Computed values

compound, symmetry, case, functional, remark, result
Cu2VS4, P-42m, "sheet, 1 layer", HSE06+D3(BJ), -, work function 6.45 eV
Ni2PdFe2(1 0 0) surface, P4/mbm, d_slab = 6.7 Å, GGA-PBEsol, -, magnetic moment 1.53 μB/atom
BeO, P42/mnm, "As substituting for Be, 1 in 16", GGA-PBEsol, -, substitution energy 8.87 eV
Al3YO6, C2/c, -, r²SCAN, -, formation energy -3.45 eV/atom
V3Lu2O8, C2/m, -, GGA-PBEsol, -, formation energy -2.89 eV/atom
NbHf2TiO8, Cmmm, "neutral lithium interstitial, 24-atom supercell", PBEsol+DMFT, -, largest lasting moment of a d shell in the paramagnet 0.831 μB; largest instantaneous moment of a d shell 1.377 μB
Ga3Al2P2As3, Cm, "Si substituting for P (site 1 of 2), 1 in 6", r²SCAN, -, lattice constant a 13.13 Å; lattice constant b 3.958 Å; lattice constant c 9.687 Å; mean distance from the doped site to its 4 nearest neighbours 2.394 Å; change in volume per atom 0.705 %
GdNbO4, C2/c, "Ti substituting for Gd, 1 in 4", GGA-PBEsol, -, lattice constant a 6.968 Å; lattice constant b 10.80 Å; lattice constant c 5.040 Å; mean distance from the doped site to its 8 nearest neighbours 2.215 Å; change in volume per atom -4.717 %
chalcopyrite MgSiP2, -, "scandium substitutional on magnesium, substitution level 1/16", r2SCAN+D3(BJ), -, substitution energy 0.22 eV
ZnPt2Sc, P4/mmm, -, LDA, -, density of states within about 0.2 eV of the Fermi level 0.275 states/eV per atom; mean Fermi velocity 7.665 10⁵ m/s
PdPtLa2Mg4(0 1 0) surface, Amm2, d_slab = 4.3 Å, GGA-PBEsol, doubtful, density of states within about 0.2 eV of the Fermi level 0.658 states/eV per atom
Cu3Au-type Ni3Pt, -, "manganese substitutional on nickel, substitution level 1/24", r2SCAN+rVV10, -, density of states within about 0.4 eV of the Fermi level 1.072 states/eV per atom; spin polarisation near the Fermi level -68.30 %; net spin moment of the cell 25.7 μB; largest spin moment on one atom 3.760 μB
inverse perovskite SnSr3O, -, -, SevenNet-l3i5 (machine-learned potential), -, bulk modulus 36 GPa
Y3Cu2Al, P4/mmm, "(110) surface, 7.3 Å film", r2SCAN+D3(BJ)-ATM, -, work function 3.44 eV
CaLa2Pt2PdSn3, Amm2, "(010) surface, 13.1 Å film", HSE, -, theoretical band gap 0.00 eV
Rb3AuSn4, Pmmn, -, N12, -, theoretical band gap 0.67 eV
CaPtAs, P-6m2, "neutral Pt-on-As antisite (site 2 of 2), 36-atom cell", r²SCAN, doubtful, density of states within about 0.4 eV of the Fermi level 0.432 states/eV per atom
Al3GaInY2N7, Cm, -, PET-MAD-S 1.6 (machine-learned potential), -, bulk modulus 157 GPa
Ta2NbW4, Cm, "neutral W vacancy (site 3 of 4), 28-atom cell, from the pure elements", HSE, doubtful: it includes the strain energy of another functional's geometry, formation energy 4.47 eV
Ca4PS2Cl, I4/mmm, -, GGA-PBEsol, -, formation energy -1.95 eV/atom
BiCr4Se8, R-3m, "aluminum substitutional on chromium (site 1 of 2), substitution level 1/8", PBEsol+DMFT, -, largest lasting moment of a d shell in the paramagnet 3.173 μB; largest instantaneous moment of a d shell 3.411 μB
Co2PrSi2(1 0 0) surface, I4/mmm, d_slab = 5.8 Å, GGA-PBEsol, -, mean distance to the nearest neighbour 2.367 Å; distance between the film's outermost nuclei 4.121 Å; shortest distance between two atoms 2.167 Å
Fe4Cs2Sb3P, Amm2, -, GGA-PBEsol, -, formation energy -0.14 eV/atom
Nb6Mo, C2/m, -, PET-OMAD-S (machine-learned potential), -, formation energy -0.04 eV/atom